formula & symmetry & theory & remark & mixing enthalpy with respect to P$\bar{3}$m1 KNaCu$_2$Se$_2$ and P$\bar{3}$m1 KLiCu$_2$Se$_2$ [meV per atom] \\
\hline
K2NaLiCu4Se4 & C2/m & rVV10 & doubtful: it includes the strain energy of another functional's geometry & 4.370 \\